First-principles data

formula	space group	system	method	CBM effective mass [m_e]
tetragonal ordered Hf0.5Zr0.5O2	P-4m2	(001) biaxial strain, ε_∥ = +2.4%, ε_⊥ = 0	r²SCAN	0.86